First-principles data

crystal  case  method  remark  result
(2×1)-reconstructed Si(100) surface with one Si–OH and one Si–H per dimer, all Si–OH on the same side of the row  surface Si atom (bonded to H and 2 Si, and to C of the adsorbate; 1.4 Å below the adsorbate-free surface's top heavy atom) beside reacted benzaldehyde (inserted into a surface Si-Si bond), areal coverage of 0.85 per square nanometer  PBEsol ΔSCF on r2SCAN+rVV10 geometries  its lab check passed, but had no case like this; other products may be lower  Si 2p3/2 core-level binding energy (CLBE, from the surface's pre-adsorption vacuum level, aligned to one measured peak) 103.99 eV; XPS chemical shift of Si 2p3/2 from the substrate component 0.28 eV
CNH<sub>2</sub>(ads) → CNH(ads) + H(ads) on the Ru(0001) surface  -  r2SCAN+rVV10//rev-vdW-DF2  not checked against measurements  Δ<sub>r</sub>E for separately adsorbed species 0.16 eV
underdense amorphous InGaZnO<sub>4</sub> of density 5.24 g/cm³  Zn atom (bonded to 4 O at 1.90 to 2.13 Å), defect-free, melt-quenched sample 6  LAK on r2SCAN geometries  such values missed their lab check; a learned potential made the glass  ⁶⁷Zn quadrupole coupling C_Q (eQV_zz/h) 27.0 MHz
hydroxylated m-HfO<sub>2</sub>(001) with 7.6 bridging OH/nm²  band of the antisymmetric Hf-O stretch of O bonded to three Hf (mixed with the bend of OH bonded to three Hf; skeletal bend at Hf bonded to six O; the highest in wavenumber of 3 such; one mode per cell) at the reacting site after the step O-H* + HfCl4 → O-HfCl3* + HCl, cell area 1.1 nm²  rev-vdW-DF2  not checked against measurements; the product may have lower forms  absolute IR intensity A per cell (E-field perpendicular to the surface) 96 km/mol
pristine TiN(100)  reaction [C5H9O2]* + MoCl5 → Cl* + [C5H9O2]MoCl4* at a full inhibitor layer of pivalic acid (bound by tBuCOOH → C5H9O2* + ½ H2; 3.9 per nm²), less one molecule per cell,, 1.78 nm² supercell, gas pressure 10 Pa  transition-state theory on r2SCAN+rVV10  not checked against measurements; each molecule is taken to wait as the bound ion; from a constrained structure, not a true saddle; the adsorbed precursor is ionized, so this holds only at about one per cell; the final products' energy is unknown; with estimated vibrations  lg(r<sub>net</sub> / s⁻¹) per site, competing pathways excluded, T = 250 °C -12.7; lg(r<sub>net</sub> / s⁻¹) per site, competing pathways excluded, T = 400 °C -8.2; lg(r<sub>net</sub> / s⁻¹) per site, competing pathways excluded, T = 550 °C -7.0
gaseous FeI2  name: iron diiodide  CCSD(T)//ωB97X-D3(BJ)  not checked against measurements; a ground state's spin is unsure  adiabatic ionization energy 9.14 eV
amorphous SiO2 with 4.1 OH per nm²  reaction Mo(cht)(CO)3 → Mo(cht)(CO)2* + CO (Mo(cht)(CO)3 = tricarbonyl(cycloheptatriene)molybdenum) at a full inhibitor layer of bis(dimethylamino)dimethylsilane (bound by SiMe2(NMe2)2 + H* → SiC4H12N* + C2H7N; 2.1 per nm²), 1.45 nm² cell, gas at 10 Pa  transition-state theory on rev-vdW-DF2//r2SCAN+rVV10  not checked against measurements; an unconfirmed saddle; one patch of a glass that a learned potential made; other bonds change too; the slab has a lower form; with estimated vibrations  log10[k(250 °C)/s⁻¹] for the adsorbed precursor state reacting -10.6
gaseous BH2(AsH3)  name: (arsine)dihydridoboron  binary-encounter-Bethe (BEB) theory on Hartree-Fock orbitals with an ωB97M-V threshold  not checked against measurements  total electron ionization cross section at 50 eV 8.19 Å²; total electron ionization cross section at 70 eV 8.18 Å²; total electron ionization cross section at 100 eV 7.57 Å²; total electron ionization cross section at 200 eV 5.57 Å²; total electron ionization cross section at 500 eV 3.08 Å²; total electron ionization cross section at 1000 eV 1.83 Å²
Mo(N(CH3)2)4 adsorbed on Mo(110) precovered with 3.4 N(CH3)2 per nm²  surface cell area 1.75 nm²  optB88-vdW//rev-vdW-DF2  the same calculation in rev-vdW-DF2 missed its lab check on clean surfaces; an adsorbed state may be short-lived  adsorption energy penalty vs. the clean surface (positive = weaker binding) 3.06 eV